trigonal Ru7TiTa4 [P3m1, trigonal] was studied in r²SCAN, where its density of states within about 0.4 eV of the Fermi energy equals 1.049 states/eV per atom.
A neutral indium vacancy (V_In) (next to 10 Hf and 2 In) in orthorhombic In3Hf5 [Cmmm, orthorhombic] (simulation box of 32 atoms) was studied in r2SCAN+D3(BJ), where its density of states within about 0.4 eV of the Fermi energy equals 0.789 states/eV per atom.
Ba2Cu6P3 [P-62m] was studied in r2SCAN+SOC, where its density of states within about 0.4 eV of the Fermi energy equals 0.226 states/eV per atom.
H substituting for O (4-fold site) in CaCu2O3 [Pmmn] (16.7% H) was studied in rMS-RPBEl, where its density of states within about 0.4 eV of the Fermi energy equals 0.218 states/eV per atom.
A neutral bismuth vacancy (V_Bi) in tetragonal BiPd6Mn [P4/mmm, tetragonal] (simulation box of 32 atoms) was studied in r²SCAN, where its density of states within about 0.4 eV of the Fermi energy equals 0.707 states/eV per atom, its spin polarization P close to the Fermi level equals -8.54 %, its total spin moment per cell equals 20.66 Bohr magnetons and its maximum spin magnetic moment on a single atom equals 4.337 Bohr magnetons.
ZrIBr2 [Cmcm] was studied in r2SCAN+D3(BJ) (remark: doubtful: the cells may differ in a second way, such as a distortion that only some of them made, so their differences needn't come from the stated change), where its density of states within about 0.4 eV of the Fermi energy equals 0.523 states/eV per atom.
A neutral nickel vacancy (V_Ni) in trigonal NiPtCoSi6 [P3m1, trigonal] (simulation box of 36 atoms) was studied in HSE06, where its density of states within about 0.4 eV of the Fermi energy equals 0.179 states/eV per atom.
Within HSE06, Ti3NbMn4 [Pmmm] is found to have a density of states within about 0.4 eV of the Fermi energy of 0.816 states/eV per atom.
Within PBEsol, Zr substituting for La in La2InGe2 [P4/mbm] (25% Zr) is found to have a density of states within about 0.4 eV of the Fermi energy of 0.446 states/eV per atom.
Substitutional aluminum on the tin site (Al_Sn) (site 4 of 4) in trigonal Sn4S6SeTe [P3m1, trigonal] (sublattice concentration 1/16) was studied in r2SCAN+D3(BJ)-ATM, where its density of states within about 0.4 eV of the Fermi energy equals 0.221 states/eV per atom.
Within HSE06, trigonal AlGa4InN3As3 [P3, trigonal] is found to have a density of states within about 0.4 eV of the Fermi energy of 0.081 states/eV per atom.
Within HSE12s, substitutional copper on the silver site (Cu_Ag) in rhombohedral Ag2AuCa4 [R-3m, rhombohedral] (sublattice concentration 1/8) is found to have a density of states within about 0.4 eV of the Fermi energy of 0.595 states/eV per atom.
Within TM, Ca5LaAg4Ga2 [I4mm] (far pair) is found to have a density of states within about 0.4 eV of the Fermi energy of 0.675 states/eV per atom.
Substitutional palladium on the rhodium site (Pd_Rh) (site 4 of 4) in tetragonal ZnRh9W2 [P4/mmm, tetragonal] (11.1% Pd-doped) was studied in r2SCAN-L, where its density of states within about 0.4 eV of the Fermi energy equals 0.775 states/eV per atom.
Within HSE06, Ti substituting for Ta (4-fold site) in Ta3Si [P1] (1 in 24) is found to have a density of states within about 0.4 eV of the Fermi energy of 0.480 states/eV per atom.
Within PBEsol, a neutral iridium vacancy (V_Ir) (site 3 of 4) in tetragonal Ir9Ta2Zr [P4/mmm, tetragonal] (simulation box of 24 atoms) is found to have a density of states within about 0.4 eV of the Fermi energy of 0.595 states/eV per atom.
Substitutional gold on the silver site (Au_Ag) (site 2 of 3) in tetragonal Ag3MgCa4 [P4/mmm, tetragonal] (sublattice concentration 1/12) was studied in HSE06, where its density of states within about 0.4 eV of the Fermi energy equals 0.630 states/eV per atom.
tetragonal MoNb7 [P4/mmm, tetragonal] was studied in vdW-DF-cx, where its density of states within about 0.4 eV of the Fermi energy equals 1.263 states/eV per atom.
Substitutional phosphorus on the sulfur site (P_S) (site 1 of 3) in trigonal SnHfS3Te [P3m1, trigonal] (sublattice concentration 1/12) was studied in optB88-vdW, where its density of states within about 0.4 eV of the Fermi energy equals 0.300 states/eV per atom.
Within rev-vdW-DF2, Zr substituting for Ti (14-fold site) in Ti [P6/mmm] (1 in 36) is found to have a density of states within about 0.4 eV of the Fermi energy of 1.201 states/eV per atom.
Within r2SCAN+D3(BJ), Hf substituting for Zr in ZrTe3 [P21/m] (1 in 8) (remark: doubtful) is found to have a density of states within about 0.4 eV of the Fermi energy of 0.272 states/eV per atom.
Within PBEsol, In8GaSn6 [R-3] is found to have a density of states within about 0.4 eV of the Fermi energy of 0.477 states/eV per atom.
Substitutional tantalum on the tin site (Ta_Sn) in fluorite-type Sn2Pt [Fm-3m, cubic] (sublattice concentration 1/16) was studied in PBEsol, where its density of states within about 0.4 eV of the Fermi energy equals 0.388 states/eV per atom.
Within AM05, tetragonal In2Pt9W [P4/mmm, tetragonal] is found to have a density of states within about 0.4 eV of the Fermi energy of 0.515 states/eV per atom.
In substituting for Mg (13-fold site) in Mg6YAg4 [P-6m2] (1 in 18) was studied in PBEsol, where its density of states within about 0.4 eV of the Fermi energy equals 0.433 states/eV per atom.
Within r2SCAN+SOC, a neutral C interstitial in Ta4Nb3VC8 [P2/m] (32-atom cell) is found to have a density of states within about 0.4 eV of the Fermi energy of 0.342 states/eV per atom.
tetragonal ScYSe2 [P4/mmm, tetragonal] was studied in SOGGA, where its density of states within about 0.4 eV of the Fermi energy equals 0.573 states/eV per atom.
A neutral indium interstitial (In_i) in triclinic In6Zr5Mg [P-1, triclinic] (simulation box of 24 atoms) was studied in LDA, where its density of states within about 0.4 eV of the Fermi energy equals 0.577 states/eV per atom.
A neutral gallium vacancy (V_Ga) in trigonal GaRuU [P31m, trigonal] (simulation box of 27 atoms) was studied in r²SCAN, where its density of states within about 0.4 eV of the Fermi energy equals 1.120 states/eV per atom, its spin polarization P close to the Fermi level equals 38.73 % and its maximum spin magnetic moment on a single atom equals 2.043 Bohr magnetons.
Within LDA, Cd substituting for Al (site 1 of 6) in RuCu3Al6 [P3m1] (1 in 18) is found to have a density of states within about 0.4 eV of the Fermi energy of 0.233 states/eV per atom.
Within r²SCAN, a neutral O vacancy (4-fold site) in MgFeCo3O8 [R-3m] (26-atom cell) is found to have a density of states within about 0.4 eV of the Fermi energy of 0.417 states/eV per atom, a spin polarization P close to the Fermi level of -3.35 %, a total spin moment per cell of 12.87 Bohr magnetons and a maximum spin magnetic moment on a single atom of 3.870 Bohr magnetons.
Within PBEsol, Cu substituting for Zn in Ni3ZnC [Pm-3m] (1 in 8) is found to have a density of states within about 0.4 eV of the Fermi energy of 0.700 states/eV per atom.